| Formula | System | Theory | Breaking O–H bond length [angstrom] | MBO of the breaking O–H bond | Forming Cu–O bond length [angstrom] | Cu–O Mayer bond order (forming bond) | Forming Cu–H bond length [angstrom] | Cu–H Mayer bond order (forming bond) |
|---|---|---|---|---|---|---|---|---|
| TS(CuI + H2O → CuH(OH)I, gas-phase oxidative addition) | triplet path | ωB97X-D3(BJ) | 1.39 | 0.32 | 1.92 | 0.59 | 1.76 | 0.57 |